First-principles data

Crystal & Symmetry & System & Method & Remark & Result \\
\hline
Y$_{5}$Rh$_{2}$Pd & #69 & neutral point defect $\mathrm{Pd_{Rh}}$, 32-atom supercell & MVS & - & density of states within about 0.4 eV of the Fermi energy 0.822 states/eV per atom \\
Mg$_{5}$PdZn$_{2}$ & #69 & neutral point defect $\mathrm{V_{Mg}}$ (6-fold site), 32-atom supercell & r²SCAN & - & density of states within about 0.4 eV of the Fermi energy 0.326 states/eV per atom \\
LaY$_{2}$Al$_{9}$ & #12 & - & GGA-PBEsol & - & density of states within about 0.4 eV of the Fermi energy 0.491 states/eV per atom \\
Ni$_{6}$Zn$_{2}$C & #123 & - & r²SCAN & doubtful: the average over energy may be far from the value at the Fermi level itself, and can even change the other way & density of states within about 0.4 eV of the Fermi energy 0.576 states/eV per atom \\
MgNi4Ga3 & R-3m & Al substituting for Ga (8-fold site), 1 in 12 & GGA-PBEsol & - & density of states within about 0.4 eV of the Fermi energy 0.483 states/eV per atom \\
Ta4Ru5Zn & P4/mmm & neutral H interstitial, 40-atom cell & BEEF-vdW & - & density of states within about 0.4 eV of the Fermi energy 0.782 states/eV per atom \\
ordered NiTe$_{0.5}$Se$_{1.5}$ & - & neutral point defect $\mathrm{V_{Te}}$ in a sheet, 36-atom supercell & HSE & - & density of states within about 0.4 eV of the Fermi energy 0.204 states/eV per atom \\
InSnSb$_{2}$ & #166 & point defect $\mathrm{Mg_{In}}$, 1 out of 7 & GGA-PBEsol & - & density of states within about 0.4 eV of the Fermi energy 0.525 states/eV per atom \\
Nb5Si2P & Fmmm & As substituting for P, 1 in 4 & SOGGA & - & density of states within about 0.4 eV of the Fermi energy 0.526 states/eV per atom \\
Fe$_{2}$CoPt$_{2}$Ni$_{3}$ & #99 & neutral point defect $\mathrm{V_{Fe}}$ (next to 8 Ni and 4 Pt), 32-atom supercell & r²SCAN & - & density of states within about 0.4 eV of the Fermi energy 0.665 states/eV per atom; spin polarization P close to the Fermi level -51.18 %; total magnetization of the cell 41.08 Bohr magnetons; maximum spin magnetic moment on a single atom 3.300 Bohr magnetons \\
La$_{2}$ScPt$_{4}$Al$_{3}$ & #21 & - & r²SCAN & - & density of states within about 0.4 eV of the Fermi energy 0.697 states/eV per atom \\
Ta$_{4}$Mo$_{3}$ & #139 & neutral point defect $\mathrm{V_{Mo}}$ (site 2 of 2), 35-atom supercell & r²SCAN & - & density of states within about 0.4 eV of the Fermi energy 0.881 states/eV per atom \\